Computed values

| formula | case | functional | remark | result |
|---|---|---|---|---|
| α-cristobalite SiO$_2$(101) at a hydroxyl coverage of 4.9 nm⁻² (one OH per silanol Si) | reaction O-Si(SiCl3)Cl(OH)* + H2O → O-Si(SiCl3)(OH)2* + HCl (co-reactant's ligand exchange; following O-H* + Si2Cl6 → O-Si(SiCl3)Cl2* + HCl and then O-Si(SiCl3)Cl2* + H2O → O-Si(SiCl3)Cl(OH)* + HCl; the grafted Si is bonded to one O of the surface; SiCl3 = trichlorosilyl), 1.63 nm² cell | transition-state theory on rev-vdW-DF2//r2SCAN+rVV10 | r2SCAN+rVV10 missed its lab check on barriers; a higher saddle may lie on the way; a lower path may exist | log10 of the rate constant of crossing the barrier in s⁻¹ (from the adsorbed state, 300 °C) 2.1; log10 of the rate constant of crossing the barrier in s⁻¹ (from the adsorbed state, 400 °C) 3.4 |
| a-InGaZnO$_4$ with 6.9 OH/nm² | reaction O-H* + O-SiHCl2* → (O)2SiHCl* + HCl (later ligand exchange; following O-H* + SiHCl3 → O-SiHCl2* + HCl; the grafted Si is bonded to one O of the surface), 1.16 nm² cell | transition-state theory on rev-vdW-DF2//r2SCAN+rVV10 | r2SCAN+rVV10 missed its lab check on barriers; may be largely strain; one patch of a glass that a learned potential made | log10 of the rate constant of crossing the barrier in s⁻¹ (100 °C) 3.1; log10 of the rate constant of crossing the barrier in s⁻¹ (200 °C) 4.9; log10 of the rate constant of crossing the barrier in s⁻¹ (300 °C) 6.1; log10 of the rate constant of crossing the barrier in s⁻¹ (400 °C) 6.9 |